DFT results

We ran LDA on RuPdNi2Ge4 in Pm and found that its atomic volume is 13.9 Å3/atom.
When ordered Ge$_{2.5}$Si$_{0.5}$N$_4$ in I-4, #82 is calculated with GGA-PBEsol, the θ$_D$ from the mean sound velocity is 660.3 K.
When ordered Mg$_{0.25}$Cd$_{0.125}$Zn$_{0.625}$Se in R3m, #160 is calculated with PET-OMat-S (machine-learned potential), the lowest zone-center optical phonon frequency (negative if imaginary) is 21.16 cm-1.
We ran LDA on Ga1 N2 Y1 in I4$_1$/amd, #141 (remark: doubtful: it includes the strain energy of another functional's geometry) and found that its E$_f$ is -1.16 eV atom⁻¹.
We ran GGA-PBE on Si2 Ta1 Zr1 in Pmmn, #59 and found that its atomic volume is 17.2 Å3/atom.
When ordered AlP$_{0.5}$Sb$_{0.5}$ in P-4m2, #115 is calculated with PBE+D3, the E$_f$ is -0.33 eV atom⁻¹.
We ran GGA-PBE on Lu2Si3N4O3 in P-421m and found that its bulk elastic modulus is 157 GPa.
We ran WC on Sr2OsGeO6 in Fm-3m and found that its total magnetic moment per atom is 0.20 μ_B/atom.